Relaxed structures from a DFT study of these cases:
- C on O's site with added H near the interface of amorphous HfO2 on amorphous In3GaZn2O8
- C on O's site near the interface of amorphous HfO2 on amorphous In3GaZn2O8

They can include metastable forms and reference structures, such as a clean host or a free molecule. Learned potentials proposed many of the starting structures, and made any amorphous part.

A periodic cell (CGa10Hf40In30O159Zn20, charge +2), relaxed in r2SCAN:
260
Lattice="11 0 0 0 11 0 0 0 26.6804" pbc="T T T"
O 4.361 5.709 0.346
In 1.71 9.217 0.26
O 5.052 10.993 0.511
Ga 0.829 4.057 0.741
O 3.461 8.238 0.738
In 9.623 1.81 0.944
O 10.503 5.377 0.936
Zn 5.046 1.862 1.045
O 0.397 7.768 1.153
O 6.989 5.287 1.443
Zn 6.902 7.372 1.402
O 7.388 9.63 1.483
O 8.846 7.33 1.624
In 9.588 9.384 1.788
In 1.88 0.927 1.914
O 0.577 2.586 1.927
In 4.857 9.492 1.948
O 0.673 10.203 1.902
O 1.939 5.046 1.958
In 3.634 6.5 2.103
Zn 7.178 0.413 2.211
In 8.869 5.246 2.334
O 3.556 2.132 2.389
Zn 5.863 4.116 2.428
Ga 0.71 6.42 2.414
O 9.196 0.399 2.485
O 6.39 2.27 2.476
O 9.13 3.186 2.782
O 5.377 7.596 2.751
O 3.105 10.389 2.919
Zn 2.983 3.771 3.218
O 2.087 7.294 3.348
O 4.56 5.008 3.493
O 5.754 10.707 3.549
O 10.501 5.87 3.691
In 1.514 9.228 3.678
Zn 4.199 0.845 3.809
Zn 7.704 2.409 3.902
O 10.248 9.079 3.903
In 10.942 3.363 3.991
O 7.901 5.637 4.245
O 0.61 1.282 4.323
In 9.908 0.103 4.508
In 5.767 6.605 4.616
In 9.229 7.37 4.647
O 1.814 3.92 4.721
O 7.965 0.668 4.933
O 7.279 8.104 4.926
In 6.585 9.939 5.33
O 3.423 1.331 5.465
O 7.01 3.124 5.599
O 9.736 3.596 5.711
O 3.836 6.973 5.652
Ga 8.074 4.655 5.841
O 1.798 9.379 5.758
In 2.557 5.336 6.007
In 1.477 1.111 6.243
O 6.315 5.543 6.318
O 4.71 9.718 6.4
Ga 3.294 8.503 6.502
O 10.554 0.04 6.58
O 9.928 7.86 6.557
Zn 5.414 3.684 6.662
In 7.605 1.465 6.845
Ga 4.209 0.442 6.868
Zn 0.254 9.191 6.966
O 5.535 1.612 7.308
O 3.741 4.29 7.332
O 0.953 5.532 7.295
O 7.346 10.404 7.264
O 8.751 5.255 7.537
In 10.59 3.981 7.648
O 2.714 0.325 7.915
O 0.74 2.221 7.947
Ga 9.237 6.991 7.971
Zn 6.379 6.145 8.082
O 2.718 8.09 8.222
O 8.812 2.217 8.305
In 10.245 0.629 8.62
O 6.212 4.007 8.633
Zn 1.452 6.661 8.764
O 7.632 7.533 8.754
O 0.394 9.733 8.916
In 7.085 9.586 9.111
Zn 5.482 2.056 9.17
O 10.559 7.12 9.339
In 4.163 4.592 9.368
Zn 1.923 2.052 9.482
In 2.466 9.875 9.466
In 8.045 3.739 9.623
O 5.347 6.378 9.721
O 3.794 2.601 9.845
O 10.104 4.348 9.752
O 8.981 10.185 9.77
O 6.261 0.474 10.114
O 4.451 9.417 10.149
O 2.584 5.773 10.156
Ga 10.282 8.876 10.242
O 10.494 1.25 10.587
In 3.833 7.446 10.704
O 2.359 0.496 10.79
Ga 9.87 5.937 10.818
O 6.7 2.573 10.851
In 6.972 7.001 11.125
O 2.059 8.416 11.111
C 6.792 1.289 11.199
O 8.043 5.247 11.166
O 6.811 9.055 11.187
O 1.497 3.029 11.256
O 9.119 7.657 11.282
Ga 5.383 10.176 11.546
In 8.823 0.467 11.592
Zn 0.83 0.321 11.911
In 3.455 2.052 11.914
In 10.455 3.046 11.889
O 10.748 9.6 11.968
O 3.955 4.12 12.134
In 1.983 4.899 12.065
O 5.817 0.998 12.25
O 0.011 5.679 12.219
O 5.137 6.841 12.411
Zn 8.236 4.057 12.911
In 1.221 8.277 12.97
O 10.701 1.222 13.218
Ga 5.019 5.127 13.202
In 9.049 8.628 13.159
O 8.123 10.484 13.311
O 5.058 9.88 13.419
O 2.611 1.022 13.54
O 2.207 6.444 13.555
O 6.492 4.174 13.711
O 1.007 3.825 13.887
O 7.543 7.419 13.86
Zn 5.752 8.051 13.929
O 10.598 7.636 14.137
Hf 6.402 0.343 14.363
Zn 3.326 10.395 14.401
O 9.236 4.727 14.483
Hf 0.088 5.649 14.467
Hf 1.094 1.976 14.729
O 2.277 8.761 14.741
Zn 9.752 0.533 14.891
O 4.381 5.304 14.953
O 5.285 1.919 15.06
Hf 3.128 6.919 15.421
O 0.492 10.891 15.442
Zn 8.27 6.643 15.483
O 8.009 0.428 15.575
O 4.887 7.966 15.633
O 10.361 2.371 15.689
Hf 5.868 3.905 15.723
O 1.545 5.764 16.005
O 5.641 10.616 16.042
O 2.427 2.414 16.186
O 10.051 5.993 16.338
O 3.049 10.785 16.323
O 7.515 2.832 16.413
O 6.97 5.441 16.392
Hf 9.282 3.911 16.461
Hf 1.376 9.694 16.749
Hf 4.312 1.25 16.812
O 7.672 7.95 16.977
Hf 5.816 8.883 17.199
O 4.69 3.406 17.283
O 2.509 7.818 17.325
O 10.818 8.306 17.429
Hf 7.824 1.011 17.47
O 0.111 4.074 17.636
Hf 0.638 6.425 17.747
O 9.495 10.708 17.715
Hf 1.99 3.321 17.914
O 5.907 1.248 18.255
O 9.267 2.092 18.339
O 8.63 4.64 18.251
Hf 9.033 8.814 18.331
Hf 7.09 6.001 18.357
O 5.305 7.342 18.4
O 4.493 9.847 18.526
O 7.206 10.031 18.482
O 1.304 10.647 18.526
O 3.361 1.889 18.647
O 2.187 5.14 18.779
O 0.909 2.117 19.156
Hf 10.501 0.546 19.294
O 5.983 4.798 19.347
Hf 5.232 2.988 19.422
Hf 3.605 8.114 19.384
Hf 10.062 3.677 19.493
O 10.68 5.851 19.548
O 8.346 7.195 19.481
O 1.487 7.685 19.753
O 10.014 9.465 20.016
Hf 5.883 10.652 20.033
Hf 2.515 0.657 20.084
O 6.845 2.397 20.436
O 4.525 1.016 20.703
Hf 1.535 5.754 20.689
O 3.633 6.554 20.68
O 2.729 9.678 20.741
O 9.834 1.927 20.764
O 8.715 4.505 20.773
O 5.095 8.998 20.917
O 0.66 0.161 21.041
O 4.325 3.662 21.145
O 0.499 3.975 21.078
Hf 9.289 6.358 21.168
Hf 0.709 9.053 21.208
O 7.34 10.641 21.358
O 2.317 1.912 21.71
O 0.105 6.964 21.911
Hf 7.468 3.432 21.963
Hf 0.342 2.121 22.106
O 8.003 7.617 22.089
Hf 4.418 5.466 22.231
O 6.432 5.171 22.395
O 2.275 5.617 22.573
Hf 3.906 9.102 22.595
Hf 4.152 2.123 22.652
Hf 8.203 9.527 22.664
O 1.963 8.539 22.838
O 10.215 9.387 22.809
O 4.2 0.003 23.107
O 8.887 5.411 23.117
O 6.189 2.321 23.235
O 8.868 2.623 23.287
O 4.812 7.342 23.289
O 4.04 4.022 23.63
O 0.609 0.648 23.739
O 0.434 3.229 23.833
Hf 7.263 6.579 23.811
Hf 1.348 6.845 23.849
O 7.279 8.642 24.273
O 8.61 10.921 24.263
Hf 9.718 4.191 24.543
O 3.208 1.806 24.556
Hf 7.51 1.703 24.692
Hf 10.498 10.234 24.698
O 6.127 0.174 24.925
O 10.934 5.885 24.939
O 3.738 9.169 24.861
O 5.757 5.768 25
O 2.8 6.275 25.082
Hf 4.122 0.09 25.249
Hf 1.174 1.877 25.275
O 0.569 8.479 25.252
O 8.061 3.49 25.527
O 8.387 6.264 25.531
Hf 3.863 4.291 25.599
Hf 4.486 7.352 25.589
Hf 7.273 9.873 26.07
O 10.838 0.556 26.213
O 10.605 3.114 26.211
O 9.282 9.137 26.237
O 5.314 3.121 26.322
O 2.186 3.466 26.308
Zn 6.77 4.681 26.307
Hf 10.027 7.093 26.367
O 2.376 0.272 26.502
O 6.029 8.275 26.559
O 7.911 0.94 26.663

A periodic cell (CGa10Hf40In30O159Zn20, charge +2), relaxed in r2SCAN:
260
Lattice="11 0 0 0 11 0 0 0 26.6804" pbc="T T T"
O 4.366 5.732 0.34
In 1.717 9.234 0.261
O 5.057 0.013 0.518
Ga 0.836 4.069 0.745
O 3.469 8.258 0.73
In 9.634 1.822 0.942
O 10.501 5.38 0.921
Zn 5.028 1.877 1.065
O 0.411 7.769 1.148
O 7 5.306 1.429
Zn 6.908 7.389 1.41
O 7.395 9.645 1.48
O 8.854 7.341 1.633
In 9.595 9.393 1.78
In 1.877 0.939 1.936
O 0.583 2.6 1.933
In 4.851 9.51 1.95
O 0.676 10.211 1.894
O 1.943 5.064 1.953
In 3.629 6.519 2.094
Zn 7.181 0.432 2.204
In 8.875 5.24 2.326
O 3.553 2.142 2.422
Zn 5.862 4.136 2.401
Ga 0.716 6.431 2.421
O 9.205 0.405 2.465
O 6.403 2.294 2.455
O 5.369 7.612 2.74
O 9.141 3.186 2.783
O 3.099 10.397 2.932
Zn 2.986 3.796 3.234
O 2.089 7.314 3.349
O 4.563 5.027 3.469
O 5.743 10.73 3.536
O 10.497 5.877 3.679
In 1.502 9.24 3.681
Zn 4.181 0.849 3.843
Zn 7.693 2.441 3.895
O 10.248 9.088 3.894
In 10.954 3.356 4.007
O 7.894 5.616 4.239
O 0.636 1.268 4.318
In 9.898 0.122 4.483
In 5.745 6.604 4.604
In 9.203 7.372 4.595
O 1.81 3.97 4.722
O 7.949 0.689 4.883
O 7.259 8.107 4.862
In 6.583 9.938 5.295
O 3.426 1.305 5.517
O 6.982 3.124 5.607
O 9.739 3.598 5.714
O 3.82 6.991 5.667
Ga 8.054 4.65 5.844
O 1.773 9.418 5.77
In 2.555 5.35 6.053
In 1.474 0.984 6.256
O 6.296 5.563 6.306
O 4.725 9.714 6.406
O 10.507 0.016 6.542
O 9.851 7.82 6.523
Ga 3.278 8.527 6.512
Zn 5.417 3.664 6.735
In 7.59 1.452 6.808
Ga 4.225 0.426 6.921
Zn 0.175 9.149 6.936
O 7.398 10.39 7.202
O 5.545 1.614 7.396
O 3.723 4.264 7.351
O 0.982 5.561 7.362
In 10.645 3.985 7.636
O 8.732 5.179 7.555
O 0.715 2.164 7.924
Ga 9.114 6.96 7.924
O 2.733 0.263 7.976
Zn 6.151 6.18 8.069
O 2.724 8.109 8.226
O 8.768 2.175 8.291
In 10.186 0.587 8.598
O 6.166 4.145 8.643
O 7.501 7.497 8.698
O 0.336 9.751 8.845
Zn 1.413 6.714 8.882
In 7.039 9.565 9.045
Zn 5.323 1.62 9.299
O 10.406 7.03 9.252
Zn 1.926 1.953 9.417
In 8.029 3.801 9.448
In 4.154 4.533 9.392
In 2.402 9.751 9.532
O 10.113 4.276 9.755
O 5.166 6.449 9.764
O 8.935 10.104 9.76
O 5.459 10.799 9.846
O 3.772 2.543 9.862
O 2.512 5.64 10.189
Ga 10.424 8.77 10.268
O 10.364 1.237 10.578
O 6.667 2.438 10.637
O 2.257 0.455 10.754
Ga 9.854 5.907 10.79
O 1.274 8.113 10.754
In 6.941 6.927 10.983
O 8.024 5.188 11.105
In 3.652 7.122 11.143
O 6.699 8.941 11.132
O 3.627 9.139 11.248
O 1.439 2.947 11.268
O 9.127 7.624 11.295
In 8.766 0.305 11.529
Ga 5.232 9.953 11.504
C 6.911 1.595 11.559
In 10.351 3.022 11.802
Zn 0.751 0.38 11.895
In 3.372 2.039 11.895
O 10.623 9.718 12.034
O 3.955 4.095 12.125
In 1.92 4.794 12.109
O 10.936 5.55 12.241
O 5.949 1.313 12.375
O 5.332 6.736 12.491
In 1.218 8.327 12.832
Zn 8.224 4.014 12.927
O 2.569 6.619 13.14
O 10.751 1.315 13.247
Ga 5.032 5.051 13.239
In 9.056 8.608 13.16
O 8.051 10.457 13.271
O 5.177 9.994 13.428
O 2.655 1.049 13.553
O 6.491 4.088 13.75
Zn 5.829 8.081 13.911
O 1.107 3.906 13.959
O 7.611 7.478 14.009
O 10.672 7.603 14.049
Zn 3.367 10.405 14.346
Hf 6.461 0.381 14.391
Hf 10.964 5.629 14.438
O 9.178 4.68 14.52
O 2.29 8.782 14.594
Hf 1.142 2.02 14.73
Zn 9.828 0.575 14.88
O 4.361 5.3 14.966
O 5.268 1.919 15.118
Hf 3.165 6.998 15.309
O 0.556 10.923 15.448
O 8.104 0.431 15.559
Zn 8.259 6.648 15.582
O 4.91 8.026 15.602
O 10.42 2.4 15.703
Hf 5.849 3.9 15.769
O 1.515 5.925 15.819
O 5.761 10.662 16.112
O 2.467 2.381 16.22
O 10.032 5.987 16.337
O 3.126 10.727 16.287
O 7.513 2.821 16.424
O 6.93 5.446 16.439
Hf 9.288 3.882 16.491
Hf 4.34 1.212 16.85
Hf 1.414 9.713 16.755
O 7.681 7.949 17.035
O 2.533 7.84 17.241
Hf 5.841 8.894 17.208
O 4.682 3.413 17.337
O 10.842 8.31 17.419
Hf 7.848 0.99 17.461
O 0.175 4.11 17.608
Hf 0.685 6.431 17.68
O 9.525 10.712 17.728
Hf 2.054 3.322 17.927
O 5.947 1.258 18.295
O 9.297 2.113 18.304
O 8.654 4.654 18.26
Hf 7.099 6.011 18.394
O 5.321 7.357 18.411
Hf 9.07 8.816 18.351
O 4.521 9.876 18.526
O 7.24 10.035 18.504
O 1.34 10.665 18.522
O 3.391 1.874 18.675
O 2.226 5.185 18.724
O 0.936 2.14 19.15
Hf 10.534 0.569 19.289
O 6.006 4.808 19.392
Hf 3.648 8.141 19.406
Hf 5.262 2.991 19.452
Hf 10.109 3.701 19.479
O 10.721 5.88 19.519
O 8.372 7.203 19.504
O 1.54 7.721 19.737
O 10.048 9.477 20.023
Hf 5.917 10.675 20.042
Hf 2.543 0.671 20.115
O 6.877 2.414 20.467
O 4.556 1.032 20.728
O 9.865 1.952 20.746
Hf 1.571 5.782 20.658
O 3.665 6.561 20.672
O 8.761 4.512 20.767
O 2.757 9.703 20.759
O 5.112 9.01 20.914
O 0.678 0.179 21.041
O 0.54 3.999 21.058
O 4.327 3.673 21.153
Hf 9.327 6.365 21.165
Hf 0.738 9.069 21.21
O 7.365 10.649 21.37
O 2.336 1.926 21.729
O 0.142 6.984 21.89
Hf 7.511 3.46 21.978
Hf 0.36 2.145 22.111
O 8.042 7.617 22.097
Hf 4.437 5.479 22.234
O 6.451 5.185 22.397
O 2.295 5.635 22.553
Hf 3.929 9.122 22.609
Hf 4.179 2.141 22.668
Hf 8.232 9.528 22.667
O 1.989 8.556 22.843
O 10.246 9.395 22.809
O 4.219 0.023 23.117
O 8.903 5.401 23.108
O 6.218 2.343 23.243
O 8.91 2.623 23.287
O 4.83 7.356 23.287
O 4.059 4.039 23.636
O 0.624 0.667 23.737
O 0.461 3.252 23.834
Hf 7.284 6.585 23.812
Hf 1.37 6.855 23.839
O 7.297 8.648 24.27
O 8.632 10.922 24.26
Hf 9.739 4.202 24.55
O 3.23 1.825 24.568
Hf 7.539 1.704 24.687
Hf 10.522 10.245 24.698
O 6.145 0.185 24.929
O 10.953 5.9 24.93
O 3.759 9.185 24.861
O 5.775 5.783 25
O 2.818 6.286 25.07
Hf 4.139 0.106 25.261
Hf 1.192 1.887 25.28
O 0.589 8.491 25.25
O 8.072 3.497 25.517
O 8.412 6.265 25.521
Hf 3.868 4.308 25.605
Hf 4.504 7.366 25.588
Hf 7.291 9.88 26.069
O 10.854 0.564 26.212
O 10.619 3.117 26.209
O 9.298 9.142 26.233
O 2.193 3.481 26.313
Zn 6.779 4.683 26.301
O 5.31 3.148 26.352
Hf 10.046 7.101 26.364
O 2.389 0.291 26.509
O 6.045 8.287 26.553
O 7.931 0.948 26.654

A periodic cell (CGa10Hf40In30O159Zn20, charge +3, net moment 1 μB), relaxed in r2SCAN:
260
Lattice="11 0 0 0 11 0 0 0 26.6804" pbc="T T T"
O 4.353 5.733 0.348
In 1.717 9.234 0.252
O 5.061 10.993 0.514
Ga 0.831 4.066 0.738
O 3.462 8.251 0.748
In 9.624 1.814 0.923
O 10.507 5.383 0.914
Zn 5.048 1.853 1.062
O 0.404 7.773 1.146
O 6.997 5.289 1.43
Zn 6.905 7.376 1.407
O 7.398 9.645 1.488
O 8.849 7.336 1.639
In 9.61 9.388 1.768
In 1.89 0.94 1.941
O 0.585 2.597 1.918
O 0.694 10.208 1.899
O 1.944 5.048 1.968
In 4.867 9.497 1.961
In 3.642 6.512 2.115
Zn 7.196 0.408 2.267
In 8.877 5.24 2.319
O 9.223 0.4 2.446
O 3.569 2.14 2.426
Zn 5.859 4.116 2.398
Ga 0.725 6.432 2.413
O 6.404 2.273 2.469
O 9.155 3.192 2.781
O 5.388 7.598 2.762
O 3.121 10.397 2.935
Zn 3.004 3.788 3.248
O 2.097 7.298 3.364
O 4.586 5.019 3.499
O 5.765 10.697 3.572
O 10.501 5.875 3.668
In 1.532 9.233 3.678
Zn 4.215 0.844 3.842
Zn 7.707 2.465 3.888
O 10.269 9.095 3.894
In 10.994 3.377 3.972
O 0.668 1.283 4.291
O 7.897 5.629 4.252
In 9.935 0.136 4.456
In 5.792 6.578 4.623
In 9.225 7.384 4.584
O 1.846 3.962 4.759
O 7.983 0.696 4.851
O 7.282 8.089 4.94
In 6.634 9.942 5.342
O 3.46 1.278 5.519
O 7.053 3.159 5.611
O 9.807 3.66 5.692
O 3.893 6.98 5.721
Ga 8.123 4.663 5.844
O 1.824 9.402 5.774
In 2.632 5.327 6.083
In 1.517 0.987 6.223
O 6.358 5.56 6.398
O 10.554 0.047 6.527
O 9.932 7.798 6.507
Ga 3.325 8.53 6.532
O 4.791 9.693 6.458
In 7.677 1.454 6.779
Zn 5.481 3.634 6.786
Ga 4.279 0.415 6.934
Zn 0.204 9.179 6.909
O 7.583 10.387 7.211
O 5.626 1.583 7.265
O 3.825 4.32 7.422
O 1.063 5.546 7.409
In 10.744 3.955 7.587
O 8.811 5.201 7.577
O 0.813 2.171 7.912
Ga 9.186 7 7.927
O 2.773 0.262 7.962
Zn 6.092 6.449 7.989
O 8.886 2.266 8.2
O 2.808 8.115 8.271
In 10.233 0.616 8.601
O 7.592 7.546 8.718
O 6.19 3.743 8.79
O 0.369 9.767 8.819
Zn 1.498 6.721 8.899
In 7.183 9.662 9.106
Zn 5.63 1.78 9.239
Zn 2.156 1.91 9.299
In 8.136 3.953 9.287
O 10.474 7.047 9.272
In 4.221 4.501 9.488
In 2.437 9.787 9.532
O 5.316 6.376 9.73
O 5.673 10.961 9.738
O 3.953 2.477 9.826
O 10.186 4.292 9.774
O 9.053 10.172 9.931
O 2.645 5.765 10.254
Ga 10.481 8.836 10.285
O 10.334 1.411 10.501
O 2.251 0.495 10.705
Ga 9.934 5.967 10.794
O 1.277 8.196 10.8
O 7.277 2.435 10.875
In 7.036 6.981 10.998
O 8.124 5.207 11.126
In 3.839 7.277 11.067
O 6.589 8.944 11.06
O 1.766 3.045 11.173
O 3.748 9.285 11.2
O 9.214 7.666 11.328
Ga 5.337 10.253 11.502
In 10.765 3.122 11.559
In 9.162 0.346 11.84
In 3.605 1.939 11.881
C 7.937 2.351 11.866
O 4.129 4.08 12.048
Zn 1.01 0.388 12.114
In 2.137 4.833 12.169
O 10.931 5.258 12.189
O 10.714 9.809 12.193
O 5.414 0.949 12.381
O 5.394 6.731 12.465
Zn 8.132 4.183 12.947
In 1.272 8.336 12.868
O 10.712 1.571 13.062
O 7.907 10.375 13.135
Ga 5.059 5.082 13.238
O 2.617 6.645 13.168
In 9.062 8.607 13.214
O 2.503 0.916 13.471
O 5.168 9.798 13.614
O 6.469 4.104 13.819
O 10.687 7.46 13.912
O 1.213 3.883 13.952
O 7.651 7.355 13.963
Zn 5.869 8.022 13.958
Hf 6.322 0.375 14.263
Zn 3.387 10.35 14.325
O 9.279 4.443 14.42
Hf 10.989 5.535 14.434
Hf 1.089 1.982 14.688
O 2.265 8.739 14.661
O 4.305 5.271 14.935
O 5.168 1.929 15.124
Hf 3.157 6.969 15.346
O 0.597 10.834 15.327
O 8.028 0.554 15.409
Zn 9.857 0.389 15.558
Zn 8.217 6.648 15.626
O 4.91 7.95 15.661
O 10.442 2.307 15.77
Hf 5.755 3.892 15.802
O 1.491 5.89 15.838
O 2.406 2.322 16.188
O 9.966 5.913 16.243
O 5.817 10.739 16.18
O 3.134 10.675 16.265
O 7.418 2.841 16.449
O 6.848 5.465 16.433
Hf 9.243 3.809 16.481
Hf 1.444 9.648 16.747
Hf 4.283 1.196 16.852
O 7.644 7.992 16.99
Hf 5.794 8.923 17.212
O 2.513 7.827 17.261
Hf 7.687 0.963 17.371
O 4.552 3.438 17.351
O 10.798 8.271 17.373
O 0.125 4.107 17.582
O 9.483 10.708 17.554
Hf 0.631 6.388 17.686
Hf 2.019 3.306 17.886
O 9.195 2.08 18.249
O 8.619 4.656 18.211
O 5.868 1.279 18.312
Hf 9.03 8.809 18.321
Hf 7.046 6.007 18.391
O 5.32 7.383 18.449
O 4.481 9.888 18.532
O 7.227 10.058 18.526
O 1.287 10.658 18.468
O 3.321 1.861 18.669
O 2.166 5.171 18.71
O 0.865 2.135 19.098
Hf 10.468 0.573 19.231
O 5.963 4.795 19.374
Hf 3.623 8.14 19.43
Hf 5.188 2.994 19.468
Hf 10.048 3.685 19.454
O 10.671 5.862 19.504
O 8.352 7.207 19.469
O 1.495 7.71 19.73
O 10.004 9.525 19.951
Hf 2.482 0.668 20.111
Hf 5.875 10.694 20.06
O 6.8 2.408 20.481
O 4.492 1.035 20.731
O 9.806 1.94 20.695
O 8.691 4.506 20.728
Hf 1.525 5.767 20.655
O 3.621 6.548 20.669
O 2.699 9.704 20.749
O 5.058 9.02 20.919
O 0.612 0.183 20.997
O 0.472 3.984 21.041
O 4.26 3.68 21.156
Hf 9.282 6.349 21.157
Hf 0.688 9.066 21.193
O 7.303 10.651 21.401
O 2.274 1.919 21.726
O 0.097 6.977 21.867
Hf 7.468 3.455 21.976
Hf 0.288 2.131 22.096
O 8.002 7.606 22.083
Hf 4.394 5.483 22.249
O 6.409 5.181 22.394
O 2.247 5.623 22.55
Hf 3.88 9.123 22.619
Hf 4.13 2.14 22.668
Hf 8.184 9.517 22.676
O 1.938 8.556 22.827
O 10.204 9.389 22.779
O 4.184 0.02 23.119
O 8.871 5.382 23.087
O 6.178 2.341 23.243
O 8.894 2.605 23.255
O 4.779 7.358 23.287
O 4.026 4.038 23.644
O 0.592 0.657 23.718
O 0.433 3.239 23.818
Hf 7.261 6.573 23.812
Hf 1.348 6.852 23.842
O 7.267 8.63 24.278
O 8.61 10.906 24.256
Hf 9.72 4.193 24.535
O 3.203 1.817 24.564
Hf 7.518 1.69 24.669
Hf 10.501 10.232 24.683
O 6.125 0.174 24.919
O 10.927 5.893 24.914
O 3.719 9.183 24.871
O 5.752 5.786 25.002
O 2.795 6.289 25.075
O 0.569 8.482 25.247
Hf 4.121 0.104 25.262
Hf 1.17 1.881 25.263
O 8.044 3.492 25.482
O 8.399 6.254 25.515
Hf 3.852 4.308 25.614
Hf 4.484 7.368 25.602
Hf 7.272 9.884 26.082
O 10.841 0.548 26.195
O 10.598 3.114 26.199
O 9.28 9.132 26.229
O 2.171 3.48 26.296
Zn 6.767 4.675 26.297
O 5.292 3.149 26.366
Hf 10.034 7.095 26.358
O 2.38 0.295 26.512
O 7.919 0.949 26.635
O 6.027 8.286 26.571
